Calculated properties

F-covered amorphous SiO2 (4.1 F atoms/nm²), etch step (*O)SiF3 + Cl(g) → *O• + SiClF3(g) (Cl• breaking the last Si-O back bond, from the Si side; once the site has reacted with 1 HF), starting geometry around one Si atom: Si-F bonds of 1.56, 1.56 and 1.57 Å, Si-O bond of 1.60 Å, in a cell of 1.45 nm²
functional: HSE06-D3(BJ)//r2SCAN+rVV10
remark: not checked against measurements; one patch of a glass that a learned potential made; one site of one small amorphous model; the surface is metastable, as it has a lower form
desorption energy of the gaseous product: 0.41 eV